Simulation summary

| Formula | Symmetry | System | Method | Remark | Result |
|---|---|---|---|---|---|
| Rb2TiF5 | Immm | - | r²SCAN | - | volume 18.7 Å³ per atom |
| Cu2MoO5 | C2/m | - | r²SCAN | - | largest spin moment on one atom 0.663 μB |
| Fe4IrCoSi2 | P-4m2 | Al substituting for Si, 1 in 8 | HSE | - | density of states within about 0.4 eV of the Fermi level 0.240 states/eV per atom; spin polarisation near the Fermi level 17.29 %; net spin moment of the cell 47.01 μB; largest spin moment on one atom 3.166 μB |
| Hf3Pt2PdZnIn2 | Amm2 | - | SevenNet-l3i5 (machine-learned potential) | - | volume 18.7 Å³ per atom |
| SnGeS2Se2 | Cm | freestanding sheet, 1 layer thick | r²SCAN+D3(BJ) | doubtful | electron affinity 5.42 eV |
| CeRh2Sn2 | P4/nmm | - | HSE | - | density of states within about 0.2 eV of the Fermi level 0.517 states/eV per atom; spin polarisation near the Fermi level -0.28 %; largest spin moment on one atom 1.003 μB |
| LaCu2P2(100) | P4/nmm | 8.4 Å thick film | DFT-LDA | doubtful: it includes the strain energy of another functional's geometry | surface energy 1.05 J/m² |
| Sr2PtI | P21/m | neutral missing I atom, 32-atom supercell | HSE03 | - | density of states within about 0.4 eV of the Fermi level 0.388 states/eV per atom |
| Ni2AuIn | P4/mmm | - | rMS-RPBEl | doubtful: the average over energy may be far from the value at the Fermi level itself, and can even change the other way | density of states within about 0.4 eV of the Fermi level 0.614 states/eV per atom |
| Sc2Zr3C4(001) | C2/m | 14.1 Å thick film | HSE | - | density of states within about 0.2 eV of the Fermi level 0.389 states/eV per atom |
| V3Ag2 | Fmmm | - | r²SCAN | - | density of states within about 0.4 eV of the Fermi level 0.781 states/eV per atom |
| cadmium(II) oxide (CdO) | Pmmn | neutral missing Cd atom (site 2 of 2), 24-atom supercell | GGA-PBEsol | - | net spin moment of the cell 2 μB; largest spin moment on one atom 0.347 μB |
| Ga4TeS3 | Cm | P replacing S (site 1 of 3), 1 of 12 replaced | HSE06+D3(BJ) | - | calculated widest gap near the Fermi level 1.435 eV; calculated gap between filled and empty levels 0.000 eV |
| NbMo2Pt(110) | Ama2 | 6.1 Å thick film | GGA-PBEsol | - | work function 4.29 eV |
| YLuCl2Br4 | C2 | - | HLE17 | - | calculated band gap 4.52 eV |
| triclinic copper(II) tungstate | - | Nb replacing W, 1 of 4 replaced | GGA-PBEsol | not the ground state; doubtful: the moment doesn't fit the electron count, so bands are partly filled on this k-mesh | density of states within about 0.4 eV of the Fermi level 0.256 states/eV per atom; spin polarisation near the Fermi level 3.02 %; net spin moment of the cell 2.837 μB; largest spin moment on one atom 0.535 μB |
| SrAuAs(11-20) | P63/mmc | 11.1 Å thick film | DFT-LDA | - | calculated band gap 0.00 eV |
| HfCu4Zn | F-43m | - | r²SCAN | - | lattice constant a 6.846 Å |
| Na2HfI6 | R-3 | freestanding sheet, 1 layer thick | rev-vdW-DF2 | - | electron affinity 4.25 eV |
| RhCo3 | P63/mmc | neutral C interstitial, 24-atom supercell | vdW-DF | doubtful | net spin moment of the cell 32.31 μB |
| CN | Pnnm | Ga substituting for C, 1 in 32 | r²SCAN+D3(BJ)-ATM | - | net spin moment of the cell 1 μB; largest spin moment on one atom 0.159 μB |
| KNa2P(110) | Fm-3m | 5.1 Å thick film | HSE | - | calculated band gap 0.59 eV |
| LaScTl2Se4 | P2/m | neutral missing Sc atom, 32-atom supercell | HSE | - | calculated widest gap near the Fermi level 1.247 eV; calculated gap between filled and empty levels 0.000 eV |
| VNi2Al3 | P4/mmm | neutral missing Al atom (13-fold site), 24-atom supercell | r²SCAN | - | density of states within about 0.4 eV of the Fermi level 0.588 states/eV per atom |